Calculated properties

| Compound | Space group | Case | Theory | Remark | Result |
|---|---|---|---|---|---|
| triclinic TeS | #1 | point defect N$_{\mathrm{S}}$ (site 3 of 3), substituted fraction x = 1/12 | MS1 | doubtful | net spin moment of the cell 0.964 μB |
| tetragonal WRu$_2$Ni | #123 | neutral point defect N$_{\mathrm{i}}$, relative to the pure elements, supercell of 32 atoms | SevenNet-0 (machine-learned potential) | - | formation energy 0.46 eV |